Simulation summary

Within rev-vdW-DF2, an ordered monolayer of the phosphonic acid C6H6F9O3P (R-PO(OH)2 → RPO3H* + ½ H2, R = 1H,1H,2H,2H-perfluorohexyl) on unmodified iridium (111) (areal density 3.14 nm⁻², 2-molecule supercell) (remark: this kind of calculation missed its lab check) is found to have a monolayer thickness (from the uncoated surface's top atom to the molecules', not counting H) of 9.5 Å.
An ordered monolayer of the phosphonic acid C8H19O3P (R-PO(OH)2 → RPO3* + H2, R = octyl) on bare Pt(111) (3.75 molecules per nm², 1 per cell) was studied in rev-vdW-DF2 (remark: this kind of calculation missed its lab check), where its monolayer thickness (from the uncoated surface's top atom to the molecules', not counting H) equals 10.0 Å.
Within rev-vdW-DF2, an ordered monolayer of the amine C12H27N (R-NH2 → RNH2*, R = dodecyl) on bare β-Ga2O3(010) (2.91 molecules per nm², 2 per cell) (remark: this kind of calculation missed its lab check; includes a rearrangement of the surface) is found to have a monolayer thickness (from the uncoated surface's top atom to the molecules', not counting H) of 9.5 Å.
An ordered monolayer of the sulfonic acid C10H5F17O3S (R-SO3H → RSO3* + ½ H2, R = 1H,1H,2H,2H-perfluorodecyl) on unmodified molybdenum (110) (areal density 3.58 nm⁻², 1-molecule supercell) was studied in rev-vdW-DF2 (remark: this kind of calculation missed its lab check), where its monolayer thickness (from the uncoated surface's top atom to the molecules', not counting H) equals 15.5 Å.
Within rev-vdW-DF2, an ordered monolayer of the alkyne C8H6 (R-C≡CH → RCC* + ½ H2, R = phenyl) on unmodified rhodium (111) (areal density 3.22 nm⁻², 1-molecule supercell) (remark: this kind of calculation missed its lab check) is found to have a monolayer thickness (from the uncoated surface's top atom to the molecules', not counting H) of 5.7 Å.
An ordered monolayer of the amine C4H11N (R-NH2 → RNH2*, R = butyl) on clean rutile SnO2 (110) surface (areal density 2.33 nm⁻², 1-molecule supercell) was studied in rev-vdW-DF2 (remark: this kind of calculation missed its lab check; sensitive to the slab's thickness), where its monolayer thickness (from the uncoated surface's top atom to the molecules', not counting H) equals 3.4 Å.